Simulation summary

compound; symmetry; method; bulk modulus [GPa]
trigonal Bi2MgPb2; P-3m1, no. 164; r²SCAN; 28
rhombohedral Cu3FeO12TbTi3; R-3, no. 148; r2SCAN+U; 226
Rb2LiFeF6; Fm-3m; r²SCAN; 50
trigonal C2Mg6O7Ti3; P-3m1, no. 164; r²SCAN; 188
tetragonal Ba2O6TaV; I4/mmm, no. 139; r2SCAN+U; 168
Ba2GeAs2P2; I212121; r²SCAN; 45
orthorhombic Fe3O5; Cmcm, no. 63; r²SCAN; 172
orthorhombic AsCd; Pbca, no. 61; r2SCAN+rVV10; 62
tetragonal titanium nitride fluoride (TiNF); P4/nmm, no. 129; r2SCAN+rVV10; 77
orthorhombic As2PtSr2; Immm, no. 71; r²SCAN; 62
hexagonal tungsten dioxide (WO2); P6_3/mmc, no. 194; r2SCAN+U; 93
triclinic As2Cs2Ga2O9; P-1, no. 2; r²SCAN; 29
CeThON2; P3m1; r²SCAN; 137
tetragonal BaPb4Se5; I4/m, no. 87; r2SCAN+rVV10; 49
trigonal ordered Ga0.75Al0.25Te0.25Se0.75; P3m1, no. 156; r2SCAN+D4; 28
monoclinic Al2Mo2Nb3Tc; C2, no. 5; r²SCAN; 206